Computed values

DFT-HSE06 run on B-Ta2O5 (space group C2/c), Na on Ta's site (remark: this charge state isn't settled) finished: Na dopant offset from the lattice site at q = 0 = 0.35 angstrom